DFT results

- hexagonal zirconium mononitride (P63/mmc, No. 194): DFT-r2SCAN density 7.23 g/cm³, energy above competing phases -92 meV/atom, cohesive energy 7.19 eV/atom, states at Fermi level 0.10 per eV per atom; vs lab value: ZrN (NaCl type, Fm-3m): cohesive energy 7.52 eV per atom; ZrN (phase not stated): density 7.09 g/cm³ (cubic)
- trigonal InSeTl (P31m, No. 157): r2SCAN+rVV10 shear modulus 12 GPa, Young's modulus 30 GPa
- hexagonal AlN3Ti2V2 (10-10) surface (P63/mmc, No. 194): RPBE adsorption energy of N by RPBE -1.01 eV
- orthorhombic Ba3Cd2Sn3 (0 1 0) surface (Cmcm, No. 63): DFT-r2SCAN adsorption energy of whole H2 in r2SCAN -0.07 eV